Simulation summary

## EtNH2 adsorbed on amorphous SiO2 with 4.1 OH per nm², adsorbed without dissociation, 0.69/nm²
RPBE-D3//r2SCAN+rVV10 results
remark: the same calculation in r2SCAN+rVV10 missed its lab check; one small patch, and a learned potential made the glass; the surface is metastable, as it has a lower form
E_ads (negative for stable adsorption): -1.12 eV